{"formula": "the second transition state in the aqueous cleavage of the B-O bond of B(OH)2-OSi(OH)3 (a cluster model of borosilicate glass) by water", "case": "1 further explicit water, in pure water, associative path; at this point: B-O breaks and 2 H transfers", "xc": "ωB97M-V/SMD//B3LYP-D4", "B-O Wiberg bond order (bond to the leaving group)": 0.62, "intrinsic atomic orbital charge on the central B [e]": 0.90, "intrinsic atomic orbital charge on the leaving O [e]": -0.85}
{"formula": "second intermediate in the aqueous cleavage of the B-O bond of B(OH)2-OSi(OH)3 (a cluster model of borosilicate glass) by water", "case": "6 further explicit waters, in pure water, associative path; at this point: adduct", "xc": "ωB97M-V/SMD//B3LYP-D4", "B-O Wiberg bond order (bond to the leaving group)": 0.76, "intrinsic atomic orbital charge on the central B [e]": 0.88, "intrinsic atomic orbital charge on the leaving O [e]": -0.89}